DFT results

| formula | system | method | remark | result |
|---|---|---|---|---|
| Ni at the (21-31) twin boundary in hcp Ru | substituting on the most open Ru site, one solute atom per 0.93 nm² | r²SCAN | this method missed its lab check | segregation energy relative to a substitutional site in bulk Ru (negative = favorable segregation) -0.12 eV |
| Mg at the Ru(0001)/N-terminated wurtzite AlN(000$\bar{1}$) coincidence interface | solute on the most open Ru site, one per 0.76 nm², 4:3 cell match, 30° rotation, AlN strain 0.5% and 0.5% | r²SCAN | not checked against measurements; an idealized interface, with no sites tried inside the AlN | segregation energy relative to a substitutional site in bulk Ru (negative = favorable segregation) -1.82 eV |
| F at the coincidence-lattice interface of Ru(0001) on Ti(0001) | 1.01 nm² of interface per solute atom, supercell with 16:13 surface cells, rotation angle 13.9°, in-plane strains in Ti of 2.2% and 2.2% | RPBE | not checked against measurements; an idealized interface, with no sites tried inside the Ti; a lower structure may exist; a lower, rearranged form isn't counted | solute segregation energy to the lowest-energy site from a substitutional site in bulk Ru (negative if bound) -5.09 eV |